When BiSbTe5 (Cm) (-1% uniaxial strain along [010]) is calculated with rVV10, the energy relative to the unstrained structure is 0.440 meV per atom and the longitudinal stress in uniaxial tension (+) or compression (−) is -0.375 GPa. We ran DFT-HSE06 on Ca2NiIn (P4/mmm) and found that its computed band gap is 0.00 eV. Experimentally, GeTe (R3m) has a highest zone-centre phonon of 122 cm⁻¹ (rhombohedral, A1 mode, Raman). When alpha-GeTe is calculated with DFT (LDA) (remark: without LO-TO splitting), the highest Γ-point phonon frequency is 135 1/cm. When tetragonal O4Rb2Te (I4/mmm) is calculated with DFT-PBEsol, the lowest Γ-point phonon frequency excluding acoustic modes (imaginary reported as negative) is 93.79 1/cm, the average ε_∞ is 3.798 and the directionally averaged long-wavelength refractive index is 1.949. When tetragonal Au3MgMo2 (P4/mmm) is calculated with DFT-HSE06, the average volume per atom is 16.3 Å^3/atom. We ran PET-MAD-S 1.6+D3(BJ) (machine-learned potential) on HfPtSi (F-43m) and found that its E_form is -1.08 eV/atom. We ran DFT-HSE06 on SnPbGe2Te6 (P312) (-0.5% biaxial strain in the (0001) plane) and found that its computed band gap is 0.00 eV. We ran DFT-PBEsol on trigonal MgNi2Si2Y (P-3m1) and found that its C33 is 174.0 GPa, its C44 is 63.38 GPa, its directionally averaged bare plasma frequency is 5.148 eV, its ω_p (basal plane) is 5.676 eV, its ω_p ∥ c is 3.884 eV and its direction-averaged ρλ is 10.54 10⁻¹⁶ Ω m². When orthorhombic CoPTi2 (Amm2) is calculated with DFT-PBEsol, the density of states within about 0.2 eV of the Fermi energy is 1.171 states/eV per atom, the mean carrier speed at the Fermi energy is 1.994 10⁵ m/s, the G_Hill is 71.85 GPa, the Young's modulus (Voigt–Reuss–Hill average) is 190.3 GPa, the directionally averaged bare plasma frequency is 3.300 eV and the direction-averaged ρλ is 10.04 10⁻¹⁶ Ω m². We ran SOGGA on orthorhombic AlAs2In4P3 (Imm2) and found that its directional harmonic mean hole mass ⟨1/m_h*⟩⁻¹ is 0.119 m₀. When orthorhombic O4WY (Cmmm) is calculated with BEEF-vdW, the lowest Γ-point phonon frequency excluding acoustic modes (imaginary reported as negative) is -27.12 1/cm. We ran DFT-HSE06 on tetragonal Ag2BeSe4Ti (I-42m) and found that its computed band gap is 1.59 eV. We ran PET-MAD-S 1.6+D3(BJ) (machine-learned potential) on VNIF3 (P-1) (remark: without LO-TO splitting) and found that its highest Γ-point phonon frequency is 1116 1/cm. When orthorhombic O4SiTi (Cmmm) (+3% shear strain between [010] and [001]) is calculated with DFT-r2SCAN (remark: without LO-TO splitting), the highest Γ-point phonon frequency is 874 1/cm. When hexagonal GePtTi (P-62m) is calculated with PET-MAD-S 1.6 (machine-learned potential), the E_form is -0.80 eV/atom. We ran DFT-HSE06 on In5Ga2Sb3As4 (R3m) (-2.4% uniaxial strain along [0001]) and found that its computed band gap is 0.00 eV.